DFT results

Sr2MgB2O6(100) surface (C2/m), film 4.0 angstroms in thickness | r2SCAN+rVV10 (remark: doubtful: it includes the strain energy of another functional's geometry) | γ_surf 1.30 J/m²
FeNiB(110) surface (Fmmm), film 3.6 angstroms in thickness | LDA (remark: doubtful: it includes the strain energy of another functional's geometry) | γ_surf 3.22 J/m²
α-quartz GeO2 (P3121), (0001) surface, 9.5 Å film | GGA-PBEsol | γ_surf 0.65 J/m²
CdMnZnTe3 (Imm2), (010) surface, 6.6 Å film | GGA-PBEsol | γ_surf 0.36 J/m²
In3AlGa2P3As3(010) surface (Cm), film 18.3 angstroms in thickness | PET-OMAD-S (machine-learned potential) | γ_surf 0.51 J/m²
YbH2 (Pnma), (110) surface, 4.4 Å film | r²SCAN (remark: doubtful: it includes the strain energy of another functional's geometry) | γ_surf 0.97 J/m²
AlTaO4(110) surface (C2/m), film 3.6 angstroms in thickness | GGA-PBE | γ_surf 0.74 J/m²
chalcopyrite AgGaS2 (I-42d), (110) surface, 10.0 Å film | PET-OMAD-S+D3(BJ) (machine-learned potential) | γ_surf 0.68 J/m²
bcc Fe (Im-3m), (110) surface, 22.0 Å film | GGA-PBE | γ_surf 2.49 J/m²; vs experiment: Fe (Im-3m): mean surface energy = 1.95 J/m² (in ultra high vacuum or helium)
GaPO4(100) surface (I-4), film 4.9 angstroms in thickness | SCAN (remark: doubtful: it includes the strain energy of another functional's geometry) | γ_surf 1.02 J/m²
ordered Mg0.5Zn0.5Te(11-20) surface (P3m1), film 11.0 angstroms in thickness | PBEsol+D3(BJ) (remark: doubtful: it includes the strain energy of another functional's geometry) | γ_surf 0.51 J/m²
ZrTaC2 (R-3m), (11-20) surface, 8.0 Å film | GGA-PBE (remark: doubtful: it includes the strain energy of another functional's geometry) | γ_surf 3.29 J/m²
Na2LiRh3O6(010) surface (C2/m), film 14.1 angstroms in thickness | GGA-PBEsol (remark: doubtful: it includes the strain energy of another functional's geometry) | γ_surf 1.86 J/m²
Ni2Ge (Pnma), (010) surface, 7.6 Å film | GGA-PBEsol | γ_surf 1.83 J/m²
CuZnSTe(11-20) surface (R3m), film 5.7 angstroms in thickness | GGA-PBEsol | γ_surf 0.53 J/m²
MgZnO2 (R3m), (11-20) surface, 8.2 Å film | SevenNet-0 (machine-learned potential) | γ_surf 1.13 J/m²